Formula, Space group, System, Method, Remark, Specific surface energy [J m⁻²], measured
InCl, Cmcm, "(001) surface, 13.4 Å film", rSCAN, doubtful: it includes the strain energy of another functional's geometry, 0.13, -
LiAsSe2, Cc, "(010) facet, 13.5 Å thick layer", PW91, doubtful: it includes the strain energy of another functional's geometry, 0.18, -
scandium tantalum gallium arsenide (Sc2Ta2GaAs), F222, "(110) facet, 4.5 Å thick layer", r2SCAN meta-GGA, -, 1.69, -
Hg5Se2Te3, R3m, "(11-20) surface, 9.2 Å film", DFT (PBE), -, 0.08, -
WGeSi, I4mm, "(100) surface, 6.5 Å film", DFT (PBE), -, 2.26, -
ordered In0.75Al0.25N, P3m1, "(11-20) facet, 5.1 Å thick layer", PET-MAD-S 1.6 (machine-learned potential), -, 1.54, -
yttrium oxide, R-3c, "(0001) facet, 7.5 Å thick layer", DFT (PBEsol), -, 1.49, "Y2O3 (cubic, Ia-3): mean surface energy 1.66 J/m² (surface enthalpy)"
Ga2AlBAs4, P3m1, "(11-20) facet, 3.8 Å thick layer", DFT (PBEsol), -, 0.46, -
Cu3Al intermetallic, Pmmn, "(001) facet, 13.7 Å thick layer", DFT (PBE), -, 1.27, -
NbMo intermetallic, Cmmm, "(100) facet, 12.9 Å thick layer", DFT (PBE), -, 3.02, -
Cd2PI, P3m1, "(11-20) facet, 6.5 Å thick layer", DFT (PBEsol), -, 0.29, -
B1 indium phosphide, -, "(001) facet, 13.6 Å thick layer", r2SCAN meta-GGA, -, 0.45, "InP (F-43m): surface energy 0.86 J/m² (single crystal, (110) face, indentation bend fracture)"